Computed values

LAK on r2SCAN geometries gives an O atom (bonded to 3 In and 1 Ga at 1.88 to 2.51 Å) in amorphous In-Ga mixed oxide with a molar In-to-Ga ratio of 1:2 (defect-free, melt-quenched sample 3) (remark: such values missed their lab check; a learned potential made the glass; the sign means little, as η is near 1) a C_Q(¹⁷O) of -1.91 MHz.
LAK on r2SCAN geometries gives an O atom (bonded to 3 Ga; 3.33 Å from the defect) at an O vacancy (charge +2; the missing O was bonded to 2 In, 1 Ga and 1 Zn; nearest metals In at 2.3 Å, In at 2.3 Å, Ga at 2.3 Å, Zn at 2.4 Å and Ga at 3.6 Å) in a-In–Ga–Zn–O with cation ratio In:Ga:Zn = 3:2:1 (remark: such values missed their lab check; a learned potential made the glass; includes a lasting rearrangement of the glass) a C_Q(¹⁷O) of 4.69 MHz.